r2SCAN with a full core hole predicts that an O atom (of a hydroxyl; neighbours Ga at 1.92 Å (which has 4 O), Zn at 1.96 Å (4 O), Zn at 2.39 Å (5 O); H at 0.974 Å; 0.97 Å from the defect) at interstitial H (charge +1; as a hydroxyl; nearest metals Zn at 2.3 Å, Ga at 2.4 Å, Zn at 2.8 Å, Zn at 2.9 Å and Zn at 3.1 Å) in underdense amorphous InGaZnO4 of density 5.53 g/cm³ (remark: such values missed their lab check; a learned potential made the glass) has a ΔE_onset (O K-edge XAS, relative to the same atom without the defect) of 1.81 eV and a centre-of-gravity shift of the O K-edge absorption spectrum with respect to the same atom in the defect-free cell of 0.64 eV.